Compound & Space group & Theory & ε_1 at 633 nm & Imaginary part of the dielectric function at 633 nm \\
\hline
Rh4CuGe2 & R-3m & DFT (r2SCAN) & -0.96 & 17 \\
Zr5RuSb3 & P6_3/mcm & DFT (r2SCAN) & 4.8 & 24 \\
Ta2Ni2Ga & Cmmm & DFT (r2SCAN) & 3.4 & 23 \\
BaSrCuTe3 & Cmcm & r2SCAN+rVV10 & 4.1 & 0.61 \\
La2Au4GaSi3 & P-4m2 & DFT (r2SCAN) & 4.2 & 18 \\
ScIrIn2 & Cmcm & DFT (r2SCAN) & 6.3 & 22 \\
Ti3P-type Nb3Si & P42/n & DFT (r2SCAN) & 0.41 & 27 \\
V3Ir2Pt & P4/mmm & DFT (r2SCAN) & 5.2 & 38 \\